Computed values

1. ScInN2 (C2/m): PET-MAD-S 1.6+D3(BJ) (machine-learned potential) lowest optical phonon at the zone centre (negative if imaginary) 122.8 cm⁻¹
2. K2SbNbO6 (Pmm2), -3% (100) biaxial strain, out-of-plane dimension fixed: r2SCAN (remark: doubtful) hole mass (harmonic mean over directions) 1.214 m_e